Calculations on fluorine-covered rutile GeO$_{2}$(110) carrying 5.6 terminally bound and 5.6 bridge-bonded F per nm², onto which 1.9 HF per nm² have been adsorbed (1.07 nm² cell) with RPBE//r2SCAN+rVV10 (remark: sensitive to the slab's thickness) yield a ΔE$_{vac}$ vs. the unmodified surface (referenced to the potential deep in the slab) of 0.27 eV.
Calculations on a C atom (bonded to 3 F and C; one of 2 alike) of intact adsorbed hexafluoroacetylacetone (enol) on clean InP(110) surface (coverage 0.68 per nm²) with r2SCAN+rVV10 yield a d$_{min}$(C–F) of 1.33 angstrom, a longest C–F bond length of 1.37 angstrom, a bond distance R(C–C) of 1.52 angstrom and a z − z(top heavy atom of the adsorbate-free surface) of 2.4 angstrom.
With DD-PBE0 on HSE06 geometries, we obtain for a Pb$_{Ga}$ center in wurtzite gallium nitride (space group P6$_{3}$mc) (charge 0, spin 1/2, about C3v symmetry, nucleus: Ga with 4 N at 1.93 to 1.95 Å, 6.78 Å from the atom with the most spin, mean of 6 alike) (remark: the isotropic part lacks core polarization) an A$_{iso}$(⁶⁹Ga) of 8.19 MHz and a dipolar hyperfine coupling T(⁶⁹Ga) (A∥ = A$_{iso}$ + 2T) of 0.38 MHz.
With r2SCAN-D4//ωB97X-D3(BJ), we obtain for an intermediate complex in the ligand exchange WOF$_{4}$ + In(CH$_{3}$)$_{3}$ → WO(CH$_{3}$)F$_{3}$ + In(CH$_{3}$)$_{2}$F in the gas phase (singlet, with both the old and the new bonds) (remark: not checked against measurements) a relative enthalpy at 298 K (vs. separated reactants) of -38.2 kJ/mol.
Calculations on the vapor-phase conversion of TaH$_{3}$(CH$_{3}$O)$_{2}$ and AlH$_{3}$ into TaH$_{4}$(CH$_{3}$O) and AlH$_{2}$(CH$_{3}$O) by exchange of ligands with transition-state theory with Eckart tunneling on PW6B95-D3(BJ)//ωB97X-D3(BJ) (remark: not checked against measurements; in ωB97M-V at 300 °C it's limited by the products' separation, so only an upper bound; overstated, as the saddle lies below the reactants; the pair may be trapped as a complex) yield a log₁₀ of the rate coefficient in cm³ molecule⁻¹ s⁻¹ at 100 °C in the high-pressure limit of -18.4, a log₁₀ of the rate coefficient in cm³ molecule⁻¹ s⁻¹ at 200 °C in the high-pressure limit of -16.1, a log₁₀ of the rate coefficient in cm³ molecule⁻¹ s⁻¹ at 300 °C in the high-pressure limit of -14.6 and a log₁₀ of the rate coefficient in cm³ molecule⁻¹ s⁻¹ at 400 °C in the high-pressure limit of -13.5.
With r²SCAN, we obtain for a S$_{i}$ center in Ni$_{2}$Si (dinickel silicide) (space group Pnma) (most stable site, S next to 4 Ni and 2 Si) a nearest S–Ni separation of 2.09 angstrom, a nearest S–Si separation of 2.14 angstrom and a separation of the sulfur atom from the closest ideal S-neighboring silicon lattice site of 1.60 angstrom.
With PBEsol, we obtain for the band of the wag of H bonded to two B (mixed with the twist of BH2 bonded to B and N; wag of BH2 bonded to B and N; one mode per cell) at the reacting site after the step N-H* + B2H6 → N-B2H5* + H2 on β-Si$_{3}$N$_{4}$(0001) functionalized with NH$_{2}$ at 6.0/nm² and NH at 6.0/nm² (1.5 nm² cell) (remark: such values missed their lab check in r2SCAN+rVV10; the product may have lower forms) a harmonic frequency of 1017 cm^-1.
Calculations on an O vacancy with added H near the interface of orthorhombic HfO2(100) on amorphous SiO2 (0.7 Å into the orthorhombic HfO2 from interface 1) with HSE06 (remark: one site in one model; a metastable level; the passivant doesn't stay bonded at the defect; its depth differs with its charge; this method missed its lab check) yield a (+2/+1) charge transition level above the VBM of orthorhombic HfO$_{2}$ of 1.80 eV.
Calculations on the aqueous cleavage of the Si-O bond of Si(OSiH3)(OH)2-OSiH3 (a cluster model of SiO2) by HF2⁻ (6 further explicit waters, etchant at 1 mol/L, associative path) with ωB97M-V/SMD//B3LYP-D4 (remark: this method missed its lab check; in ωB97M-V/SMD it lies below a neighboring minimum, so is no barrier from that side) yield a relative Gibbs energy of TS2 (hydrogen transfer, 25 °C, separated reactants as zero) of 36.6 kJ/mol.
Calculations on the second intermediate on the aqueous NH$_{2}$O⁻ pathway for breaking the Si-Si bond of the SiH(OH)$_{2}$-SiH$_{3}$ silicon cluster (3 further explicit waters, etchant at 1 mol/L, associative path; at this point: with the bond broken and a new group on the center) with ωB97M-V/SMD//B3LYP-D4 yield a central Si atomic charge (IAO) of 1.66 e and an IAO charge q(Si) of the leaving atom of -0.29 e.
With HSE06 band edges on the r2SCAN+rVV10 line-up, we obtain for a shorted capacitor of wurtzite Al0.67Sc0.33N (0001) on Ti-ended TiN(111) and under W(110) (8 cation planes thick, ordered alloy with zigzag chains of the rarer cation, rock-salt TiN and bcc W strained to fit the film, abrupt single-domain model, polarized away from the top interface) (remark: this method missed its lab check; the bottom electrode is strained by up to 5.6%) a Schottky barrier for electrons Φ$_{Bn}$ (P away from the contact) of 1.38 eV, an electron barrier height for polarization directed toward the interface of 2.16 eV, a p-type Schottky barrier with polarisation pointing away from the interface of 2.92 eV and a hole Schottky barrier height with polarization pointing toward the interface of 2.15 eV.
Calculations on a C atom (bonded to 2 H, and to O and Al of the surface) of intact adsorbed CH2 on pristine α-Al$_{2}$O$_{3}$(0001) (coverage 0.73 per nm²) with r2SCAN on r2SCAN+rVV10 geometries yield a C Bader charge (ground state) of -0.31 e, a net Bader charge of the core-ionized carbon atom, core-hole charge included of -0.82 e and a Bader electron gain ΔN of the adsorbate in response to core ionization (overestimates the transferred charge) of 0.61.